LAK gives PtNiSi2 (Pmn21) a density of states within about 0.2 eV of the Fermi level of 0.270 states/eV per atom.
LDA gives Sn2NCl (P-4m2) a density of states within about 0.2 eV of the Fermi level of 0.305 states/eV per atom and a mean Fermi velocity of 4.147 10⁵ m/s.
PBEsol predicts that FeNiB2 (Pmc21) (+1.5% isotropic strain within the (001) plane) (remark: doubtful) has a density of states within about 0.2 eV of the Fermi level of 0.179 states/eV per atom.
rev-vdW-DF2 gives WSbBr (P-6m2) a density of states within about 0.2 eV of the Fermi level of 0.747 states/eV per atom.
r2SCAN+rVV10 gives Li2OsFeN6 (R-3) a density of states within about 0.2 eV of the Fermi level of 0.691 states/eV per atom and a largest spin moment on one atom of 0.000 μB.
r2SCAN+rVV10 gives ZrTi2Si2Ge (Cmmm) (at a pressure of 5 GPa) a density of states within about 0.2 eV of the Fermi level of 0.483 states/eV per atom.
PBEsol predicts that ordered Si0.5Ge0.25Sn0.25 (P-6m2) (under biaxial strain of +2.4% in the (0001) plane, other dimensions fixed) has a density of states within about 0.2 eV of the Fermi level of 0.134 states/eV per atom, an energy relative to the unstrained cell of 13.60 meV/atom and a mean in-plane stress, positive in tension of 3.660 GPa.
PBEsol gives niobium a density of states within about 0.2 eV of the Fermi level of 1.492 states/eV per atom, a mean Fermi velocity of 5.706 10⁵ m/s and an energy relative to the fcc structure of -344.5 meV/atom.